Simulation summary

| formula | system | theory | remark | result |
|---|---|---|---|---|
| amorphous Al2O3 with 7.2 OH per nm² | reaction C3H9Si* + H2 → C3H10Si + H* at a full inhibitor layer of (diethylamino)trimethylsilane (bound by SiMe3(NEt2) + H* → SiC3H9* + C4H11N; 2.7 per nm²), 1.11 nm² cell | r2SCAN+rVV10 | one patch of a glass that a learned potential made; the slab has a lower form | interatomic distance across the newly formed H–O bond in the relaxed product 0.96 angstrom |
| amorphous SiO<sub>2</sub> with a methylated surface, used as a model of SiOCH, having 2.8 Si-CH<sub>3</sub> and 1.4 OH per square nanometer | reaction Si(nBu)(OH)3 → C4H11O3Si* + H* (by O-H scission, opening one of the surface's Si-O bonds; Si(nBu)(OH)3 = butyltrihydroxysilane), supercell area of 1.45 nm² | r2SCAN+rVV10 | one patch of a glass that a learned potential made; the slab may have a lower form | interatomic distance across the newly formed H–O bond in the relaxed product 0.97 angstrom; interatomic distance across the newly formed O–Si bond in the relaxed product 1.60 angstrom |
| amorphous HfO<sub>2</sub> film surface with an areal OH density of 6.7/nm² | reaction BuNH2 → C4H10N* + H* (by N-H scission; BuNH2 = butylamine), supercell area of 1.19 nm² | r2SCAN+rVV10 | one patch of a glass that a learned potential made | interatomic distance across the newly formed H–O bond in the relaxed product 0.97 angstrom; interatomic distance across the newly formed N–Hf bond in the relaxed product 2.06 angstrom |
| TiN(111) with θ(O) = 1 at the next N sites and θ(H) = 1/3 on top of the O | reaction butanal → C4H7O* + H* (by C-H scission), supercell area of 0.93 nm² | r2SCAN+rVV10 | - | interatomic distance across the newly formed H–O bond in the relaxed product 0.99 angstrom; interatomic distance across the newly formed C–O bond in the relaxed product 1.36 angstrom |
| amorphous TiO<sub>2</sub> film surface with an areal OH density of 4.1/nm² | reaction C6H11* + H2 → C6H12 + H* at a full inhibitor layer of 3-hexyne (bound by hexyne + H* → C6H11*; 2.7 per nm²), supercell area of 1.46 nm² | r2SCAN+rVV10 | one patch of a glass that a learned potential made | interatomic distance across the newly formed H–O bond in the relaxed product 0.97 angstrom |
| Cu native-oxide surrogate, Cu<sub>2</sub>O(100) with 5.6 bridging OH per square nanometer | reaction C3H9Si* + H2O → C3H10OSi + H* at a full inhibitor layer of (dimethylamino)trimethylsilane (bound by SiMe3(NMe2) + H* → SiC3H9* + C2H7N; 2.8 per nm²), supercell area of 1.43 nm² | r2SCAN+rVV10 | - | interatomic distance across the newly formed H–O bond in the relaxed product 0.97 angstrom |
| β-Si3N4(0001) with 6.0 OH and 6.0 NH per nm² | reaction C3H9Si* + H2O → C3H10OSi + H* at a full inhibitor layer of (dimethylamino)trimethylsilane (bound by SiMe3(NMe2) + H* → SiC3H9* + C2H7N; 2.0 per nm²), 1.50 nm² cell | r2SCAN+rVV10 | the slab has a lower form | interatomic distance across the newly formed H–O bond in the relaxed product 0.97 angstrom |
| hydroxylated ZrO<sub>2</sub>(-111) in the monoclinic phase, with 4.5 bridging OH/nm² | reaction AcOH → OAc* + H* (by O-H scission; AcOH = acetic acid), supercell area of 1.33 nm² | r2SCAN+rVV10 | - | interatomic distance across the newly formed H–O bond in the relaxed product 0.97 angstrom; interatomic distance across the newly formed O–Zr bond in the relaxed product 2.27 angstrom |